Simulation summary

* Ge4SeS3 in P-1, I on Se's site, an ordered alloy: DD-RSH-CAM (remark: this method missed its lab check) q_max (stable charge states) 1 e, q_min (lowest stable charge state) -1 e
* monoclinic arsenic triselenide in No. 14, Ge_Se defect, 4e site, 2-fold As coordination, ⟨d⟩ = 2.43 Å: DD-RSH-CAM (remark: a charge may not be stable; a further charge may be stable) q_max (stable charge states) 4 e
* zincblende indium antimonide in No. 216, Pb_In defect: r2SCAN+rVV10 with HSE06 band edges (remark: this method missed its lab check) q_max (stable charge states) 1 e, q_min (lowest stable charge state) 0.00 e
* Ga7AlAs8 in F-43m, interstitial F, an ordered alloy: r2SCAN with HSE06 band edges (remark: a lower state may be missing; a charge may not be stable; a further charge may be stable) q_max (stable charge states) 1 e, q_min (lowest stable charge state) -1 e
* Aurivillius-phase strontium bismuth tantalate in No. 36, Ar_i defect: r2SCAN with HSE06 band edges (remark: the carriers may be the host's own; a lower state may be missing; the guest may have taken a host atom's site; a further charge may be stable) q_max (stable charge states) 2 e
* Al7BN8 in No. 8, Ni_B defect, ordered phase of the alloy: DD-RSH-CAM (remark: a charge may not be stable; a further charge may be stable; this method missed its lab check) q_max (stable charge states) 3 e, q_min (lowest stable charge state) -2 e
* rhombohedral Bi2Te3 in R-3m, Ti on Bi's site: r2SCAN+rVV10 with HSE06 band edges (remark: this method missed its lab check) q_max (stable charge states) 1 e, q_min (lowest stable charge state) 0.00 e
* cubic cadmium sulfide in No. 216, Au_i defect: HSE06 (remark: a lower state may be missing; this method missed its lab check) q_max (stable charge states) 1 e, q_min (lowest stable charge state) 0.00 e
* B-niobium pentoxide in No. 15, Co_Nb defect: r2SCAN with HSE06 band edges (remark: a further charge may be stable; the carriers may be the host's own; a charge may not be stable; this method missed its lab check) q_max (stable charge states) 6 e
* HfSiO4 (hafnium silicate) in No. 141, Pt_Si defect: r2SCAN with HSE06 band edges (remark: a further charge may be stable) q_max (stable charge states) 2 e, q_min (lowest stable charge state) -4 e
* MgZn7Se8 in No. 216, Ir_Zn defect, ordered compound, not a random alloy, Wyckoff site 4b, 4 × Se at d_avg = 2.47 Å: r2SCAN with HSE06 band edges q_max (stable charge states) 2 e, q_min (lowest stable charge state) -1 e
* zincblende gallium antimonide, Se_Sb defect: DD-RSH-CAM (remark: a further charge may be stable; this method missed its lab check) q_max (stable charge states) 1 e, q_min (lowest stable charge state) 0.00 e
* GaAl3P4 in P-43m, K on Ga's site, an ordered alloy: r2SCAN with HSE06 band edges (remark: a further charge may be stable) q_max (stable charge states) 1 e, q_min (lowest stable charge state) -2 e
* InAl3As4 in No. 215, Cu_In defect, ordered phase of the alloy: DD-RSH-CAM (remark: this method missed its lab check) q_max (stable charge states) 0.00 e, q_min (lowest stable charge state) -2 e
* In4AsP3 in No. 215, Ar_i defect, ordered phase of the alloy: HSE06 (remark: the carriers may be the host's own; a lower state may be missing; a charge may not be stable; this method missed its lab check) q_max (stable charge states) 2 e, q_min (lowest stable charge state) 0.00 e
* HfZrO4 (HZO) in No. 2, Ag_Hf defect, ordered phase of the alloy: HSE06 q_max (stable charge states) 1 e, q_min (lowest stable charge state) -3 e